{"formula": "La2FeAl intermetallic", "sg": "Cm", "xc": "r2SCAN", "La 5d PDOS at E_F (states/eV/La atom)": 0.52, "La 4f PDOS at E_F (states/eV/La atom)": 0.048, "Fe 3d PDOS at E_F (states/eV/Fe atom)": 0.28, "Al 3p PDOS at E_F (states/eV/Al atom)": 0.20}
{"formula": "potassium copper mercury chloride K2Cu2HgCl6", "sg": "C2/m", "xc": "HSE06", "theoretical electronic band gap [eV]": 1.73}